SrNiGe<sub>2</sub> in Cmcm, (010)-plane biaxial strain: -2.4% by DFT-PBEsol → DOS near E<sub>F</sub> (about ±0.2 eV) 0.478 states/eV per atom, elastic strain energy 8.163 meV per atom, half-trace of the in-plane stress tensor (compression negative) -2.884 GPa
SrCo<sub>2</sub>O<sub>3</sub> in Cmmm, +1.12% [001]/[010] shear strain by DFT-PBEsol (remark: doubtful) → largest local magnetic moment (spin contribution) 1.162 μB
platinum(II) sulfide in P4<sub>2</sub>/m by CAM-B3LYP → calculated band gap E<sub>g</sub> 4.13 eV; vs experimental value: PtS (tetragonal, B17, P42/mmc): band gap = 0.64 eV (polycrystal, thermal gap, p-type)
Lu<sub>4</sub>ZrAg<sub>5</sub> in P4/mmm by PET-OMat-S (machine-learned potential) → mean atomic volume 22.1 Å3/atom
CaCuAuSn<sub>2</sub> in P2/c by SevenNet-0 (machine-learned potential) → mean atomic volume 23.4 Å3/atom
Cs2HAuBr6 in I4/mmm, on the lattice of Cs2HAuI6 by DFT (r2SCAN) → conduction-band effective mass 1.44 mₑ
In<sub>3</sub>GaN<sub>4</sub> in P3m1 by MACE-MPA-0 (machine-learned potential) (remark: without LO-TO splitting) → highest Γ-point phonon frequency 617 cm^-1
BiInF6 in P-3 by hybrid DFT (HSE06) (remark: doubtful: it relaxed to a cell whose proportions differ from the given one's by over 8%) → ΔH<sub>f</sub> -2.55 eV/atom
Co<sub>5</sub>Al in P4/mmm, lattice parameters set to Pt<sub>5</sub>Al values by DFT-PBEsol → calculated band gap E<sub>g</sub> 0.00 eV
Ca2MgO3 in Immm by r²SCAN+D3(BJ) → ΔH<sub>f</sub> -3.12 eV/atom
Cu3Fe2Co in Pm by MACE-MPA-0 (machine-learned potential) (remark: doubtful) → mean atomic volume 11.8 Å3/atom
CaLaGdCu6 in P63/mmc by PET-OMat-S (machine-learned potential) → incompressibility 63 GPa
Cs<sub>2</sub>AuAs in Cmcm by PBEsol+D3(BJ) (remark: doubtful: it relaxed to a cell whose proportions differ from the given one's by over 8%; without LO-TO splitting) → highest Γ-point phonon frequency 228 cm^-1
KLiTlAs in R3m by DFT (r2SCAN) → calculated E<sub>g</sub>^dir 1.128 eV
HfWCN in P3m1 by MACE-MPA-0 (machine-learned potential) → incompressibility 255 GPa
Cu<sub>3</sub>Ni<sub>3</sub>Sn<sub>2</sub> in Pm, (010)-plane biaxial strain: +1.2% by PET-MAD-S 1.6 (machine-learned potential) → mean atomic volume 13.3 Å3/atom
La<sub>2</sub>AuCu in Pmc2<sub>1</sub> by hybrid DFT (HSE06) → DOS near E<sub>F</sub> (about ±0.2 eV) 0.434 states/eV per atom
Ta<sub>7</sub>Co<sub>6</sub> in R-3m, at a pressure of 1.5 GPa by DFT-PBEsol → DOS near E<sub>F</sub> (about ±0.4 eV) 1.024 states/eV per atom
TaNiPd in Pmmn by DFT-PBEsol → mean atomic volume 14.2 Å3/atom
Co<sub>3</sub>AgRu<sub>3</sub> in I4mm by PET-OMat-S (machine-learned potential) → min. optical phonon freq. at Γ (imag. as negative) 68.47 cm^-1
W<sub>3</sub>Co<sub>4</sub>Ag in P3m1 by DFT (r2SCAN) → net magnetic moment μ 0.72 μ_B/atom
Rh<sub>4</sub>NiAuZn<sub>6</sub> in I4/mmm by MACE-MPA-0 (machine-learned potential) → min. optical phonon freq. at Γ (imag. as negative) 58.65 cm^-1
Hf<sub>2</sub>CS MAX phase by DFT (r2SCAN) → lattice constant a 3.374 angstrom, c lattice constant 11.99 angstrom, density 11.27 g/cm^3, average nearest-neighbor distance 2.377 angstrom, minimum distance from C to its nearest neighbors 2.284 angstrom, maximum first-shell bond length around carbon 2.284 angstrom; vs experimental value: a = 3.36, c = 11.99 Å (MAX phase)
ST12 silicon by hybrid DFT (HSE06) → calculated E<sub>g</sub>^dir 2.023 eV; vs experimental value: Si (phase not stated): smallest direct gap = 3.4 eV (4 K)